DFT results

Task: estimate the r²SCAN result for Fe4Ni4Rh5 in I4/m.
Answer: number of electrons in occupied 3d states per Fe atom 6.5, E_F-referenced center of mass of the occupied Fe 3d partial DOS -3.45 eV, number of electrons in occupied 3d states per Ni atom 8.8, E_F-referenced center of mass of the occupied Ni 3d partial DOS -2.15 eV, number of electrons in occupied 4d states per Rh atom 8.4 and E_F-referenced center of mass of the occupied Rh 4d partial DOS -2.85 eV

Task: estimate the r2SCAN+rVV10 shifted to the HSE06 gap result for monoclinic Br4GeMg in C2/m.
Answer: index of refraction at 589 nm approximately perpendicular to the bc-plane 2.18, index of refraction along b at a wavelength of 589 nm 2.28 and principal refractive index at 589 nm (axis inclined 9° to c) 2.30